Computed values

At the r²SCAN level, C replacing Ga in zinc-blende GaAs (F-43m, #216) (q = -1) shows a distance from C to As (the 4 nearest As) of 2.20 Å and a stretching force constant between C and As (the 4 nearest As) of 2.6 eV/Å².
At the HSE06 level, C on B's site in cubic BAs (F-43m) (charge +1) shows a distance from C to As (the 4 nearest As) of 2.04 Å and a stretching force constant between C and As (the 4 nearest As) of 7.0 eV/Å².
According to HSE06, C replacing Al in zinc-blende AlAs (F-43m, #216) (q = +1) has a distance from C to As (the 4 nearest As) of 2.11 Å and a stretching force constant between C and As (the 4 nearest As) of 4.8 eV/Å².